First-principles data

- gas-phase ion-pair dissociation e⁻ + Mo(O)HCl → MoHCl⁺ (rearranged) + O⁻ + e⁻: PBE0-D3(BJ)//ωB97X-D3(BJ) (remark: not checked against measurements) thermochemical threshold at 0 K 13.14 eV
- gas-phase ion-pair formation e⁻ + TiMeF3 → TiMeF2⁺ + F⁻ + e⁻: ωB97M-V//ωB97X-D3(BJ) (remark: not checked against measurements) thermochemical threshold at 0 K 10.99 eV